crystal & space group & system & theory & remark & result \\
\hline
bare hexagonal La2O3(0001) & - & surface O atom (bonded to O and 4 La; 2.2 Å below the adsorbate-free surface's top heavy atom) beside reacted F2 (split into 2 × F (on La)), coverage 0.83 per nm² & r2SCAN ΔSCF on r2SCAN+rVV10 geometries & its lab check passed, but had no case like this; other products may be lower; a little less sure, as it converged slowly & binding energy Eb of the oxygen 1s level with respect to the vacuum level of the surface without adsorbates (calibrated to one measured line) 536.18 eV \\
(001)-oriented polar orthorhombic Hf0.5Zr0.5O2 (space group Pca2_1) between short-circuited (110)-oriented molybdenum electrodes & - & film 8 cation planes thick, ordered alloying, bcc Mo at the film's in-plane lattice constant, sharp monodomain, cubic fluorite reference for P, P oriented bottom to top, one H interstitial between cation planes 5 and 6 (bottom-up count), one per 79 Å², neutral supercell, planes counted from the interface at the tail of the polarization & r2SCAN+rVV10 & not checked against measurements & avg. cation Bader charge, cation plane no. 7 2.66 e; avg. cation Bader charge, cation plane no. 8 2.23 e \\
Al2O3 (aluminum oxide) & R-3c, #167 & brittle cleavage along a (01-12) sheet of Ca solutes occupying Al lattice sites, corundum-type structure, 2.05 Ca per nm² or 1 per 2 primitive cells of the plane, neutral cell, cut between atomic planes 1.35 Å apart, with O outermost on both sides, with Ca in the crystal before cleaving & r²SCAN & - & Bader charge on Ca 1.52 e; d_min(Ca-O) 2.082 angstrom; Ca site moment, m(Ca) 0.01 Bohr magnetons; dilation normal to the plane of the sheet 0.18 angstrom \\
gaseous InC12H27O3 in the saturated vapor over solid In2(OtBu)6 & - & molecular crystal, s.g. P-1, 1 formula unit per primitive cell, crystallographic disorder resolved into an ordered model & PBE0-D4//rev-vdW-DF2 & the same calculation in rev-vdW-DF2 missed its lab check on differences between like compounds; melting and decomposition are ignored; this method overstates metal-organics' vapor pressures, on average over tenfold; a very soft mode may overstate the entropy and pressure & mole fraction in the saturated vapor at a total pressure of 1 Torr 7e-10 \\
Ti adatom at a close-packed Ir(100) step & - & - & transition-state theory on r2SCAN+rVV10 & this method missed its lab check on barriers & adatom jump rate per path on the terrace at 25 °C 0.00012 s⁻¹; adatom jump rate per path on the terrace at 100 °C 0.25 s⁻¹; adatom jump rate per path on the terrace at 250 °C 1500 s⁻¹; adatom jump rate per path on the terrace at 400 °C 180000 s⁻¹ \\
strontium- and germanium-codoped wurtzite AlN, with 8.33% and 8.33% of cation sites occupied, respectively & - & zero pressure, one Al40Sr4Ge4N48 SQS & r2SCAN+rVV10 & - & mean bond length around Al 1.899 angstrom; mean bond length around Sr 2.349 angstrom \\
gas-phase abstraction Hf(N(CH3)2)3Cp + H → Hf(CH3NCH2)(N(CH3)2)2Cp + H2 & - & - & ωB97M-V//ωB97X-D3(BJ) & - & quantum tunnelling correction factor at 100 °C from the Eckart model for the highest transition state 1.5; quantum tunnelling correction factor at 200 °C from the Eckart model for the highest transition state 1.3; quantum tunnelling correction factor at 300 °C from the Eckart model for the highest transition state 1.2; quantum tunnelling correction factor at 400 °C from the Eckart model for the highest transition state 1.1 \\
monoclinic HfO2(001) between Ti3AlC(001) electrodes & - & O atom (bonded to 1 Al at 2.01 Å, 1 Ti at 2.03 Å and 2 Hf at 2.09 to 2.12 Å; 2.4 Å from the defect's centre; 1.5 Å into the monoclinic HfO2(001) from the electrode's outer plane) at interstitial H (1.8 Å into the monoclinic HfO2(001) from the electrode's outer plane) in a stack & r2SCAN ΔSCF & atoms' shifts narrowly missed their lab check; one small model of the interface; the stack's own moments are left out; the oxide's binding energies are probably too high & O 1s CEBE (zero at EF, scale calibrated to one measured line) 531.31 eV \\
fcc Cu with interstitial B at its Σ5 (210)[001] symmetric tilt grain boundary & - & one B per 0.14 nm² of grain boundary, 0 K tensile test along the boundary normal without Poisson contraction, 30-site bicrystal, smallest width 3.6 Å, boundary separation 12 Å, strain referenced to the pristine bicrystal length, tensile positive & RPBE & not fully relaxed & normal stress at 26.25% elongation 10.6 GPa; normal stress at 27% elongation 11.4 GPa \\
Eu-doped monoclinic Hf0.5Zr0.5O2 (P21/c) with Eu on 12.5% of cation sites and charge-compensating vacancies on 3.12% of O sites & - & zero pressure, one Hf14Zr14Eu4O62 SQS & LDA & - & mean static k value at fixed strain 18.4; lowest principal low-frequency permittivity at constant strain, electronic plus ionic 15.7; median principal value of the static relative permittivity tensor, constant strain 18.9; largest principal static εr at constant strain 20.5 \\
Rh (rhodium metal) & Fm-3m, #225 & interstitial carbon paired with off-centre substitutional fluorine on the rhodium site, 108-site cell, pair separation 3.75 Å, no common host neighbours, C with 6 and F with 3 Rh neighbours & r²SCAN & - & relaxation volume change ΔV_rel on pairing -0.3 Å3; largest displacement among the host lattice atoms 0.12 angstrom; Bader charge on C -0.57 e; d_min(C-Rh) 1.98 angstrom; Bader charge on F -0.69 e; d_min(F-Rh) 2.33 angstrom \\
WN (tungsten mononitride) & Pm-3m, #221 & interstitial Cl atom, Cl on the N site with the host atom pushed off it, p(Cl2) = 1 bar, assuming no compound formation & r²SCAN & not checked against measurements; the lowest interstitial has a host atom off its site, which may take a high barrier to reach; in the undisturbed crystal it would dissolve less, bind to vacancies much more strongly and perhaps move faster & common logarithm of the equilibrium Cl-to-host atom ratio in solid solution at 100 °C -45.1; common logarithm of the equilibrium Cl-to-host atom ratio in solid solution at 400 °C -26.9; common logarithm of the equilibrium Cl-to-host atom ratio in solid solution at 800 °C -18.4 \\
bare MgO(100) & - & F atom (bonded to C, and to Mg of the surface; F-C 1.52 Å, F-surface Mg 2.08 Å) of intact adsorbed hexafluorobutadiene, coverage 0.71 per nm² & r2SCAN+rVV10 & at best metastable, as a reacted form is lower & height above the topmost non-hydrogen atom of the adsorbate-free surface 2.1 angstrom \\
Hf(HBr)(NH2)Br2* dissociation into Hf(NH2)Br2* and HBr* on the Hf/N-terminated HfN(100) surface & - & - & harmonic transition-state theory on RPBE//rev-vdW-DF2 & a structure isn't fully relaxed; a bond is so stretched that an adsorbate may be little more than its pieces; freeing the products takes more than this barrier; the barrier may be far too high, as the path may not begin at the reactant's lowest pose; only an estimate, as no saddle converged; a reactant or product has no intact minimum & base-10 logarithm of the forward reaction rate constant in s⁻¹ at 200 °C 8.9; base-10 logarithm of the forward reaction rate constant in s⁻¹ at 300 °C 9.5; base-10 logarithm of the forward reaction rate constant in s⁻¹ at 400 °C 9.9 \\
polar o-Hf0.75Zr0.25O2 with 12.5% of the cations replaced by Sc and 3.12% of the O sites left vacant as compensation & - & fully relaxed at zero stress, one Hf21Zr7Sc4O62 special quasirandom structure, uniform switching path that exchanges the polar and spacer layers & r²SCAN & the same calculation in r2SCAN+rVV10 missed its lab check; real films switch at far lower fields & intrinsic switching field from the maximum slope of the energy path, forward 6.9 MV/cm; Ec (intrinsic, max. path slope, backward) 5.5 MV/cm \\
β-Ga2O3 & C2/m & Ca on Ga's site next to Ge on Ga's site, in its lowest form at each charge & HSE & the supercell may bias an open shell's anisotropy; not checked against measurements & algebraically smallest eigenvalue of Pij, the elastic dipole tensor, in the +1 charge state with EF at the valence-band edge (positive if the crystal expands) 9.9 eV; elastic dipole P_mid (intermediate eigenvalue, positive for outward expansion of the crystal), charge +1, EF = VBM 14.2 eV; most positive principal value of the elastic dipole tensor for charge state +1, Fermi level pinned at the VBM (positive for an expansive defect) 17.9 eV \\
α-cristobalite SiO2 (101) with silanol number αOH = 4.9 nm⁻² (single silanols) & - & O atom (in BrHOSb; bonded to H and Sb; accepting an H bond from O, donating an H bond to O) of the adsorbed product of the step O-SbBr2* + H2O → O-SbBr(OH)* + HBr (earlier: SbBr3 binds at O-H and loses Br as HBr), coverage = 0.61/nm2 & PBEsol ΔSCF on r2SCAN+rVV10 geometries & not checked against measurements; the product may have lower forms; less sure, as electrons probably drifted into a level that the hole pulls down & oxygen 1s core-electron binding energy shift (ΔCEBE) from O bonded to 2 H in gaseous H2O -2.05 eV \\
O dangling bond with one Si back-bond near the SiO2/Si0.75Ge0.25(110) interface, with the Si0.75Ge0.25 strained to Si & - & 5.7 Å into the amorphous SiO2 from interface 1, total charge 0, reaction: O-H → bare O + H on a nearby anion & r²SCAN & one path at one site in one model; only H's modes are counted; not checked against measurements & zero-point energy contribution to the forward reaction barrier for hydrogen (¹H) -0.101 eV; ZPE(TS) − ZPE(initial state), D isotope -0.071 eV; ZPVE correction to the reverse reaction barrier with H -0.112 eV; zero-point vibrational energy correction to the reverse activation barrier, deuterium isotope -0.079 eV; zero-point energy of the products minus that of the reactants, with hydrogen 0.011 eV; ZPE correction to the reaction energy (D) 0.008 eV \\
isolated Mo adatom on Re(0001) at an A step (square microfacet) & - & - & r2SCAN+rVV10 & - & distance to the nearest Re atom at the step's foot 2.51 angstrom; adatom Bader charge at the step's foot 0.33 e; magnitude of the Hirshfeld-partitioned spin moment at the step foot 0.00 Bohr magnetons \\
Si (silicon) & - & Au–Fe complex (Au_Si–Fe_i), charge -1, spin 2, about Cs symmetry, nucleus: Si with 4 Si at 2.36 Å, 6.05 Å from the atom with the most spin, mean of 2 alike & HSE & the ground state is unsure; the isotropic part lacks core polarization & ²⁹Si principal hyperfine coupling constant (smallest in magnitude) -4.57 MHz; ²⁹Si principal hyperfine coupling constant (intermediate in magnitude) -4.68 MHz; largest-magnitude principal component of A(²⁹Si) -6.42 MHz \\
wurtzite ZnO & P63mc & interstitial N, charge 0, spin 1/2, about Cs symmetry, nucleus: O with 4 Zn at 1.95 to 1.98 Å, 2.99 Å from the atom with the most spin, mean of 2 alike & HSE & - & isotropic hyperfine parameter a for ¹⁷O -5.10 MHz; ¹⁷O dipolar hyperfine coupling T (A∥ = a_iso + 2T) -1.40 MHz; ¹⁷O nuclear quadrupole coupling e²Qq/h 1.15 MHz; EFG asymmetry parameter η 0.57; Voronoi spin population of the atom 0.007 electrons; integrated s spin density inside the atomic PAW sphere 0.001 electrons \\
reaction Pt(MeCp)(CH3)3* + O* → Pt(CH3)3* + cyclo[C(CH3)(O)CHCHCHCH]* on Pt(111) & - & - & harmonic transition-state theory on rev-vdW-DF2 & this method missed its lab check on barriers; only an estimate, as no saddle converged & log10 of the forward rate constant in site⁻¹ s⁻¹ at 200 °C and unit coverages 5.1; log10 of the forward rate constant in site⁻¹ s⁻¹ at 300 °C and unit coverages 6.4; log10 of the forward rate constant in site⁻¹ s⁻¹ at 400 °C and unit coverages 7.4; log10 of the reverse rate constant in s⁻¹ at 300 °C, per site at unit coverages -10.9 \\
O_i near the a-Al2O3/a-InGaZnO4 interface & - & 0.9 Å deep in the amorphous Al2O3 measured from interface #2, number of bonds: 2 to O for charge +2 e, 3 to Al for charge -2 e & TASK & one site in one model; a metastable level in HSE06; not converged with the cell's size; the same calculation in HSE06 missed its lab check & thermodynamic transition level ε(0/-1) relative to the valence band maximum of amorphous InGaZnO4 1.20 eV \\
β-Si3N4(10-10) with 4.5 NH2 and 4.5 NH per nm² & - & band of the bend of NH bonded to two Si (2 modes per cell) at the reacting site before the step N-H* + Hf(NMe2)4 → N-Hf(NMe2)3* + HNMe2, 1.3 nm² cell & r2SCAN+rVV10 & such values missed their lab check in r2SCAN+rVV10 & ν̃_harm of the band's lowest-wavenumber component 1157 cm-1; upper end of the band's harmonic frequency range 1167 cm-1 \\